Simulation summary

Q: What does r2SCAN+rVV10 with HSE06 band edges give for a Ti₂AlC(0001)/In₄Te₃(010) Schottky contact (remark: this method failed a lab check: a barrier's change between two metals on one substrate)?
A: The n-type SBH is 0.566 eV and the p-type SBH is -0.0998 eV.

Task: estimate the r2SCAN+rVV10 with HSE06 band edges result for an Al(100)/tetragonal GeO₂(100) Schottky contact, lattice match 2 (remark: this method failed a lab check: a barrier's change between two metals on one substrate).
Answer: n-type SBH -0.121 eV and p-type SBH 3.87 eV